Ta2Fe3Co in P63/mmc by PBEsol -> B0 252 GPa
La2Lu4IrTe2 in No. 38 by HSE06 -> B0 53 GPa
In2HfO5 in Cmcm by PBEsol -> B0 158 GPa
MgNiO3 in No. 148 by PBEsol -> B0 180 GPa
Y3C in Immm by r2SCAN -> B0 58 GPa
LaScZnIn in No. 131 by PET-OMat-S (machine-learned potential) -> B0 51 GPa
NbV5C4 in No. 83 by PBEsol -> B0 296 GPa
CoCu6 in R-3m by PET-OMat-S (machine-learned potential) -> B0 150 GPa
LiNbO3-type ZnSnO3 in R3c by rigid-ion Morse (force field) -> B0 180 GPa
CaZrIr2Al in I-4m2 by PBEsol -> B0 128 GPa
ordered CsCuCdSe0.5S1.5 in No. 8 by r2SCAN -> B0 22 GPa
AlIn3Ga2Te6 in Cm by PET-OMat-S (machine-learned potential) -> B0 37 GPa
ordered Mo2.5W0.5Ir2Ni in No. 8 by MACE-MPA-0 (machine-learned potential) -> B0 303 GPa
ordered In0.6Ga0.4P0.8Sb0.2 in No. 160 by PET-OMAD-S (machine-learned potential) -> B0 61 GPa
AgCuAlGaSe4 in No. 6 by PBEsol -> B0 65 GPa
Sr2AlGeAs in No. 11 by PET-OMat-S (machine-learned potential) -> B0 32 GPa
YAu3Ga2 in No. 12 by MACE-MPA-0 (machine-learned potential) -> B0 89 GPa
Zn2Sn2P3As in C2 by MACE-MPA-0 (machine-learned potential) -> B0 69 GPa
MgTl2SiTe3Se in No. 8 by PET-OMat-S (machine-learned potential) -> B0 16 GPa
NiMoO4 in No. 63 by PBEsol -> B0 75 GPa
Ti2TaSi2 in No. 127 by PET-MAD-S 1.6 (machine-learned potential) -> B0 145 GPa
Mo2WPt6Cu2Ni in Amm2 by MACE-MPA-0 (machine-learned potential) -> B0 217 GPa
RuCo5Ni4 in No. 6 by MACE-MPA-0 (machine-learned potential) -> B0 215 GPa
K2NaNbSe4 in No. 121 by PET-MAD-S 1.6 (machine-learned potential) -> B0 18 GPa
Te2SeO7 in Pmn21 by SevenNet-l3i5+D3(BJ) (machine-learned potential) -> B0 28 GPa
Ni7PtAl4 in No. 6 by EAM (force field) (remark: doubtful: it relaxed to a cell whose proportions differ from the given one's by over 8%) -> B0 103 GPa
KNaBeGeCl6 in No. 146 by MACE-MPA-0 (machine-learned potential) -> B0 13 GPa
PtNi3Cu2Al4 in P3m1 by EAM (force field) -> B0 91 GPa
Ni8Zr5Ti3 in I4/mmm by SevenNet-l3i5 (machine-learned potential) -> B0 132 GPa
Sc3Ni4Ge2Si2 in Immm by MACE-MPA-0 (machine-learned potential) -> B0 133 GPa
CaZn7O8 in No. 156 by PBEsol -> B0 133 GPa
FeRh4Si2 in No. 166 by PBEsol -> B0 231 GPa